HSE06 ΔSCF on r2SCAN+rVV10 geometries gives a surface Si atom (bonded to 3 N, and to F of the adsorbate; 0.4 Å below the adsorbate-free surface's top heavy atom) beside intact adsorbed hexafluorobutadiene on clean (0001) surface of β-Si3N4 (surface coverage 0.67 nm⁻²) (remark: its lab check passed, but had no case like this; the surface is metastable, as it has a lower form; at best metastable, as a reacted form is lower) a binding energy E_b of the silicon 2p3/2 level with respect to the vacuum level of the surface without adsorbates (calibrated to one measured line) of 109.03 eV and a Si 2p3/2 core-level shift with respect to the substrate line of 2.22 eV.